Zr$_{2}$TaW$_{3}$C$_{3}$ [P4/mmm] by r²SCAN → heat of formation -0.51 eV per atom
MoSiO$_{5}$ [P2$_{1}$/c] by r2SCAN+rVV10 → heat of formation -2.48 eV per atom
TiH [Fm$\bar{3}$m] by r²SCAN → heat of formation -0.36 eV per atom
Rb$_{4}$Ti$_{2}$NH$_{2}$OF$_{15}$ [P1] by r²SCAN → heat of formation -2.86 eV per atom
GaTaO$_{2}$ [P$\bar{6}$m2] by r²SCAN → heat of formation -2.01 eV per atom
HfVZn$_{2}$ [R3m] by r²SCAN → heat of formation -0.22 eV per atom
Cr4B [P-4m2] by r²SCAN → heat of formation -0.16 eV per atom
NiPd$_{5}$Hg$_{4}$ [P4/m] by r²SCAN → heat of formation -0.15 eV per atom
ScW2N5 [C2/c] by r²SCAN → heat of formation -0.77 eV per atom
FrFe$_{2}$Cl$_{7}$ [P2/c] by r2SCAN+U → heat of formation -1.32 eV per atom
Sc$_{2}$TiSnO$_{6}$ [P$\bar{3}$] by r2SCAN+rVV10 → heat of formation -3.23 eV per atom
NbO(SeO$_{3}$)F [P2$_{1}$/c] by r2SCAN+rVV10 → heat of formation -2.10 eV per atom
FeWO$_{3}$F$_{3}$ [R3] by r²SCAN → heat of formation -2.45 eV per atom
NbAuSn$_{2}$ [P1] by r²SCAN → heat of formation -0.08 eV per atom
Pd$_{2}$SnRuTe$_{6}$ [P2$_{1}$/m] by r2SCAN+rVV10 → heat of formation -0.35 eV per atom
La$_{3}$MoS$_{6}$ [P2$_{1}$/m] by HSE06+D3 → heat of formation -2.09 eV per atom
YMnInO5 [Pbam] by r2SCAN+U → heat of formation -2.58 eV per atom
La$_{6}$VN [P4/nmm] by r²SCAN → heat of formation -0.26 eV per atom
InGaSe [I4/mmm] by r2SCAN+rVV10 → heat of formation -0.33 eV per atom
LaMoGa [Pnma] by r²SCAN → heat of formation -0.13 eV per atom
YInTiO$_{5}$ [Pnma] by r²SCAN → heat of formation -3.08 eV per atom
HfSnN$_{2}$ [R3m] by r²SCAN → heat of formation -0.80 eV per atom
NiBSb$_{2}$ [P$\bar{4}$m2] by r2SCAN+rVV10 → heat of formation -0.07 eV per atom
Fe3Ga2 [R-3m] by r²SCAN → heat of formation -0.06 eV per atom